DFT results

Within r²SCAN + transition-state theory with r²SCAN vibrations, titanium disilicide (TiSi$_{2}$) (space group Fddd, orthorhombic) (at stoichiometry, cell setting with a < b < c) (remark: this method missed its lab check on diffusion in compounds; leaves out a mechanism that could be faster; a lower path may exist) is found to have an E$_{a}$ of the formula-unit net-transport diffusivity (not tracer) at 300 °C, ∥ b of 4.91 eV, a log10 of the mass-transport (not tracer) diffusion coefficient of whole formula units in cm²/s at 100 °C along the b axis of -64.4, a log10 of the mass-transport (not tracer) diffusion coefficient of whole formula units in cm²/s at 300 °C along the b axis of -41.2, a log10 of the mass-transport (not tracer) diffusion coefficient of whole formula units in cm²/s at 400 °C along the b axis of -34.8, a D$_{0}$ for net transport of whole formula units (not tracer), ∥ b of 90 cm²/s and an activation volume of the effective mass-transport diffusion coefficient of complete formula units, non-tracer, ∥ b of 0.80 atomic volumes. Cu$_{3}$Al (space group Pmmn, orthorhombic) (0.2 at.% Al excess, a < b) was studied in RPBE + transition-state theory with r²SCAN vibrations (remark: the same calculation in r2SCAN missed its lab check on diffusion in compounds; leaves out a mechanism that could be faster; a lower path may exist), where its E$_{a}$ of the formula-unit net-transport diffusivity (not tracer) at 300 °C, ∥ b equals 1.51 eV, its log10 of the mass-transport (not tracer) diffusion coefficient of whole formula units in cm²/s at 100 °C along the b axis equals -23.3, its log10 of the mass-transport (not tracer) diffusion coefficient of whole formula units in cm²/s at 300 °C along the b axis equals -16.5 and its log10 of the mass-transport (not tracer) diffusion coefficient of whole formula units in cm²/s at 400 °C along the b axis equals -14.4. Within RPBE + transition-state theory with r²SCAN vibrations, Ru$_{2}$Al$_{3}$ (space group I4/mmm, tetragonal) (stoichiometric composition) (remark: the same calculation in r2SCAN missed its lab check on diffusion in compounds; uses lower magnetic states in which it wasn't relaxed; a lower path may exist) is found to have an E$_{a}$ of the formula-unit net-transport diffusivity (not tracer) at 300 °C, ⊥ c of 4.20 eV, a lg(D$_{⊥c}$/(cm²/s)) for net, non-tracer transport of complete formula units, T = 100 °C of -57.0, a lg(D$_{⊥c}$/(cm²/s)) for net, non-tracer transport of complete formula units, T = 300 °C of -37.2 and a lg(D$_{⊥c}$/(cm²/s)) for net, non-tracer transport of complete formula units, T = 400 °C of -31.7. Within PBEsol + transition-state theory with r²SCAN vibrations, ScAl (space group Pm-3m) (0.2 at.% excess Al) (remark: the same calculation in r2SCAN missed its lab check on diffusion in compounds; a lower path may exist) is found to have an Arrhenius activation energy of the mass-transport diffusion coefficient of complete formula units (not a tracer coefficient) at 300 °C of 1.72 eV, a common logarithm of the net-transport formula-unit diffusivity (not a tracer diffusivity) in cm²/s at 100 °C of -29.6, a common logarithm of the net-transport formula-unit diffusivity (not a tracer diffusivity) in cm²/s at 300 °C of -21.3 and a common logarithm of the net-transport formula-unit diffusivity (not a tracer diffusivity) in cm²/s at 400 °C of -19.1. dinickel silicide (Ni$_{2}$Si) (space group Pnma, orthorhombic) (stoichiometric composition) was studied in RPBE + transition-state theory with r²SCAN vibrations (remark: the same calculation in r2SCAN missed its lab check on diffusion in compounds; a lower path may exist), where its E$_{a}$ of the formula-unit net-transport diffusivity (not tracer) at 300 °C, ∥ a equals 2.49 eV, its log10 of the mass-transport (not tracer) diffusion coefficient of whole formula units in cm²/s at 100 °C along the a axis equals -35.2, its log10 of the mass-transport (not tracer) diffusion coefficient of whole formula units in cm²/s at 300 °C along the a axis equals -23.5 and its log10 of the mass-transport (not tracer) diffusion coefficient of whole formula units in cm²/s at 400 °C along the a axis equals -20.2. Within RPBE + transition-state theory with r²SCAN vibrations, Al$_{2}$Ti (space group Cmmm, orthorhombic) (0.2 at.% Al excess, a < b) (remark: the same calculation in r2SCAN missed its lab check on diffusion in compounds; a lower path may exist) is found to have a local Arrhenius slope −k$_{B}$ ∂ln D/∂(1/T) at 300 °C for net-transport, non-tracer D of whole formula units along c of 3.15 eV, a log10 of the mass-transport (not tracer) diffusion coefficient of whole formula units in cm²/s at 100 °C along the c axis of -45.0, a log10 of the mass-transport (not tracer) diffusion coefficient of whole formula units in cm²/s at 300 °C along the c axis of -30.2 and a log10 of the mass-transport (not tracer) diffusion coefficient of whole formula units in cm²/s at 400 °C along the c axis of -26.1. Within PBEsol + transition-state theory with r²SCAN vibrations, scandium monosilicide (ScSi) (space group Cmcm, orthorhombic) (Sc-rich by 0.2 at.%) (remark: the same calculation in r2SCAN missed its lab check on diffusion in compounds; a lower path may exist) is found to have an E$_{a}$ of the formula-unit net-transport diffusivity (not tracer) at 300 °C, ∥ a of 4.54 eV, a log10 of the mass-transport (not tracer) diffusion coefficient of whole formula units in cm²/s at 100 °C along the a axis of -62.1, a log10 of the mass-transport (not tracer) diffusion coefficient of whole formula units in cm²/s at 300 °C along the a axis of -40.8 and a log10 of the mass-transport (not tracer) diffusion coefficient of whole formula units in cm²/s at 400 °C along the a axis of -34.9. Within PBEsol + transition-state theory with r²SCAN vibrations, zirconium trialuminide (Al$_{3}$Zr) (space group I4/mmm, tetragonal) (ZrAl3-type (D0_23), 0.2 at.% Zr-rich) (remark: the same calculation in r2SCAN missed its lab check on diffusion in compounds; may not be converged with the cell's size; a lower path may exist) is found to have a local Arrhenius slope −k$_{B}$ ∂ln D/∂(1/T) at 300 °C for net-transport, non-tracer D of whole formula units along c of 3.36 eV, a log10 of the mass-transport (not tracer) diffusion coefficient of whole formula units in cm²/s at 100 °C along the c axis of -47.9, a log10 of the mass-transport (not tracer) diffusion coefficient of whole formula units in cm²/s at 300 °C along the c axis of -32.1 and a log10 of the mass-transport (not tracer) diffusion coefficient of whole formula units in cm²/s at 400 °C along the c axis of -27.7.